Computed values

PdRu₇Si₄ (I4̄2m)
functional: HSE12
volume: 14.3 Å³ per atom

MgCN₂ (magnesium carbodiimide) (R3̄m), -1% uniaxial strain parallel to [112̄0]
functional: PET-MAD-S 1.6 (machine-learned potential)
volume: 10.8 Å³ per atom